Simulation summary

compound	space group	theory	lowest zone-center optical phonon frequency (negative if imaginary) [1/cm]
Zr2BC	R-3m	AM05	198.9
Sr3Ca2O5	C2/m	SevenNet-0+D3(BJ) (machine-learned potential)	108.8